Computed values

When BaMn(BO3)2 (space group R-3) is calculated with r2SCAN+rVV10, the atomic volume is 11.6 A^3/atom.